Compound & Space group & System & Theory & Remark & Result \\
\hline
tantalum digermanide (TaGe₂) & #139 & - & r2SCAN & - & total magnetic moment per atom 0.00 μB per atom \\
B6 Mo3 Ni20 & #12 & - & r2SCAN & - & formation energy -0.15 eV per atom \\
Al1 Lu3 O6 & #36 & (221) face & r2SCAN & may be polar & surface energy γ 1.42 J/m^2 \\
Be1 Ga4 Mg4 & #12 & - & r2SCAN & - & D_calc 3.94 g/cc; ΔE vs. competing phases 49 meV per atom; atomisation energy per atom 2.55 eV per atom; density of states at the Fermi level 0.26 per eV per atom \\
ThP2O7 & P21 & - & HSE06 & - & theoretical electronic band gap 7.30 eV \\
Al8 Re9 Si10 & #129 & - & r2SCAN & - & D_calc 9.96 g/cc; ΔE vs. competing phases 21 meV per atom; atomisation energy per atom 5.79 eV per atom; density of states at the Fermi level 0.15 per eV per atom \\
Mo6 Se8 Sn1 & #148 & - & r2SCAN & - & Wulff shape elongation 1; flatness of the Wulff construction 1; area fraction of the dominant facet family in the Wulff shape 72 %; mean surface energy of the equilibrium morphology 0.34 J/m^2; ΔE_f (5 nm particle) -0.510 eV per atom; sphericity of the equilibrium crystal shape 0.88 \\
La1 O9 Ta2 V1 & #33 & - & r2SCAN & - & formation energy -3.16 eV per atom \\